Compound & Space group & Method & ΔHf [eV per atom] \\
\hline
HfNb3PtIn & No. 1 & r2SCAN meta-GGA & -0.30 \\